Calculated properties

We ran r2SCAN+rVV10 on P42/mnm TaO2(100) on P2/c ScTaO4(010) and found that its shortest distance across is 2.00 Å and its interface dipole is 1.14 eV. When Fm-3m Mg2Si(110) on I-42d AgInSe2(101) is calculated with r2SCAN+rVV10 with HSE06 band edges, the valence offset (film less substrate) is 0.98 eV and the conduction offset (film less substrate) is 0.63 eV. When P-3m1 Sb2Te(0001) on Fm-3m CeO2(111) is calculated with r2SCAN+rVV10 with HSE06 band edges (remark: this method failed a lab check: a barrier's change between two metals on one substrate), the electron barrier is 1.08 eV and the hole barrier is 2.40 eV. When cubic SiC2N4 (100) on a pyrite-type RuTe2 (100) substrate is calculated with r2SCAN+rVV10, the work of separation is 1.01 J/m², the shortest distance across is 1.97 Å and the interface dipole is 2.51 eV. We ran DFT (r2SCAN) on bismuth replacing silicon at the interface between NiSi(212) and Si(001) (at a coverage of 0.56 × 10¹⁴ atoms cm⁻²) (remark: the contact is strongly strained; the reference site may not be converged; an idealized interface; this method failed its lab check) and found that its segregation energy (from the interior of Si) is -0.89 eV and its segregation energy (from the interior of NiSi) is -1.78 eV. We ran r2SCAN+rVV10 on I-42d ZnSiAs2(100) on Pna21 ZnGeN2(010) and found that its work of separation is 1.16 J/m², its shortest distance across is 1.90 Å and its interface dipole is 0.28 eV. When GaN/In0.0625Al0.3125Ga0.625N, pseudomorphic on GaN(0001) is calculated with HSE06 + spin-orbit coupling, the electron barrier from the first layer into the second is 0.172 eV, the calculated first layer's gap is 3.223 eV and the calculated second layer's gap is 3.471 eV. We ran r2SCAN+rVV10 on a Sb (0001)/Mo2C (111) (ζ-Fe2N structure) stack and found that its work of separation is 1.89 J/m², its contact angle is 0 degrees and its spacing is 1.29 Å.